Computed values

Compound & Space group & Theory & Result \\
\hline
CoBrF & Pmn21 & r2SCAN+rVV10 & largest atomic moment 2.50 μB; magnetisation 0.00 T; lead of parallel spins over the best other order -13 meV per magnetic atom \\
NaCoTaO4 & P21/c & r2SCAN+U & largest atomic moment 2.59 μB; magnetisation 0.00 T \\
SrCu2O3 & Cmmm & r²SCAN & largest atomic moment 0.51 μB; magnetisation 0.00 T; lead of parallel spins over the best other order -105 meV per magnetic atom \\
Ca5Ni9 & R3m & r²SCAN & largest atomic moment 0.37 μB; magnetisation 0.08 T; size of the spin polarisation at Fermi level 38 %; lead of parallel spins over the best other order 5 meV per magnetic atom \\